| Compound | System | Theory | Remark | Intrinsic coercive field from max. dE/dP along the path, forward switching [MV/cm] | Ideal coercive field from the steepest point of the switching energy profile, backward [MV/cm] |
|---|---|---|---|---|---|
| polar orthorhombic (Pca21) ZrO2 with Zn on 6.25% of the cation sites and W on 6.25% of the cation sites | stress-free, one quasi-random Zr28Zn2W2O64 cell, uniform polarization reversal with oxygen crossing the cation planes, through Pbcm | r2SCAN+rVV10 | this method missed its lab check; real films switch at far lower fields | 12.8 | 11.8 |
| polar o-phase of ZrO2 (Pca2₁) | biaxial strain -3% in the (101) film plane, domain-wall-free switching along the path that swaps polar and spacer layers | r²SCAN | the same calculation in r2SCAN+rVV10 missed its lab check; real films switch at far lower fields | 8.7 | 8.8 |
| Pca2₁ HfO2 with 6.25% Sc on cation sites, compensated by vacancies on 1.56% of O sites | (001) layer under equibiaxial strain of -1%, one Hf30Sc2O63 special quasi-random cell, domain-wall-free polarization reversal through the tetragonal phase | DFT-LDA | the same calculation in r2SCAN+rVV10 missed its lab check; real films switch at far lower fields | 15.0 | 14.3 |
| polar orthorhombic (Pca21) ZrO2 with N on 3.12% of the anion sites and compensating vacancies on 1.56% of the O sites | film normal (001), +2% biaxial strain, Zr32O61N2 supercell, collective polarization reversal by polar-spacer layer role swap | DFT-LDA | the same calculation in r2SCAN+rVV10 missed its lab check; real films switch at far lower fields | 30.2 | 27.6 |
| polar orthorhombic (Pca21) Hf0.5Zr0.5O2 with Sc on 6.25% of the cation sites and W on 3.12% of the cation sites | fully relaxed, one Zr15Hf14Sc2WO64 SQS, uniform shift-across (SA) switching path through Pbcm, O passing through the cation planes | DFT-LDA | the same calculation in r2SCAN+rVV10 missed its lab check; real films switch at far lower fields | 16.4 | 16.4 |
| polar orthorhombic (Pca21) Hf0.5Zr0.5O2 with La on 12.5% of the cation sites and Mo on 6.25% of the cation sites | zero pressure, single Hf13Zr13La4Mo2O64 SQS realization, uniform (no nucleation or domain walls) switching through the tetragonal phase | r2SCAN+rVV10 | this method missed its lab check; probably an upper bound; real films switch at far lower fields | 5.1 | 5.1 |
| polar orthorhombic (Pca21) HfO2 with Sr on 3.12% of the cation sites and Nb on 6.25% of the cation sites | stress-free cell, one SQS of composition Hf29Nb2SrO64, uniform +P to -P reversal, polar ↔ spacer layers | r²SCAN | the same calculation in r2SCAN+rVV10 missed its lab check; another path to the same state is lower; real films switch at far lower fields | 11.5 | 15.3 |
| oxygen-doped wurtzite Al0.75Sc0.25N (6.25% of the anion sites) with 2.08% compensating cation vacancies | +3% biaxially strained (0001) film, disorder represented by a single Al35Sc12N45O3 SQS, concerted polarization flip through the flat-layered hexagonal structure | GGA-PBEsol | the same calculation in r2SCAN+rVV10 missed its lab check; real films switch at far lower fields | 10.8 | 9.6 |
| Pca2₁ Hf0.5Zr0.5O2 with 12.5% Sc on cation sites, compensated by vacancies on 3.12% of O sites | (111) layer under equibiaxial strain of +2%, one Hf14Zr14Sc4O62 special quasi-random cell, domain-wall-free polarization reversal through the tetragonal phase | r²SCAN | the same calculation in r2SCAN+rVV10 missed its lab check; the polar phase is strongly distorted; real films switch at far lower fields | 3.9 | 3.4 |
| Hf0.5Zr0.5O2 (Pca2₁) doped with Sn at 6.25% of the cation sublattice | ε = 0% (biaxial), (001) film, Hf15Zr15Sn2O64 SQS supercell, uniform P reversal, oxygen moving across the cation planes via a Pbcm structure | GGA-PBEsol | the same calculation in r2SCAN+rVV10 missed its lab check; real films switch at far lower fields | 15.6 | 15.8 |
| Hf-doped wurtzite Al0.75Sc0.25N with Hf on 6.25% of cation sites and charge-compensating vacancies on 2.08% of cation sites | -1% biaxially strained (0001) film, disorder represented by a single Al32Sc12Hf3N48 SQS, concerted polarization flip through the flat-layered hexagonal structure | GGA-PBEsol | the same calculation in r2SCAN+rVV10 missed its lab check; real films switch at far lower fields | 20.6 | 20.2 |
| wurtzite AlN co-doped with Mg (8.33% of cation sites) and Hf (8.33% of cation sites) | +2% biaxially strained (0001) film, disorder represented by a single Al40Mg4Hf4N48 SQS, concerted polarization flip through the flat-layered hexagonal structure | r2SCAN+rVV10 | this method missed its lab check; real films switch at far lower fields | 20.6 | 20.3 |